- TlBa2ReN4 (space group P21/m, No. 11): DFT-HSE06 computed E_gap 2.74 eV
- NaBaAsF6 (space group P312, No. 149): DFT-HSE06 computed E_gap 5.91 eV
- Pd2RhS2 (space group Ibam): DFT-r2SCAN computed E_gap 0.00 eV
- Ti3Pt2In3 (space group P-62m): DFT-r2SCAN computed E_gap 0.00 eV
- Sc5CuGa4 (space group P4/mmm): DFT-r2SCAN computed E_gap 0.00 eV
- tungsten diarsenide (space group Cmc21, No. 36): DFT-HSE06 computed E_gap 0.00 eV
- LaCoH6 (space group R-3m, No. 166): DFT-HSE06 computed E_gap 3.18 eV
- monohydrocalcite (CaCO3·H2O): DFT-HSE06 computed E_gap 7.42 eV
- GaVO3 (space group Cmcm, No. 63): DFT-HSE06 computed E_gap 3.50 eV
- FeNi (space group I41/amd, No. 141): DFT-HSE06 computed E_gap 0.00 eV
- SrMoF6 (space group R-3, No. 148): DFT-HSE06 computed E_gap 2.30 eV
- Rb3AcNb2O8 (space group P-3m1, No. 164): DFT-HSE06 computed E_gap 5.73 eV